molybdenum monocarbide (space group #186) by r²SCAN -> volume 11.9 Å³/atom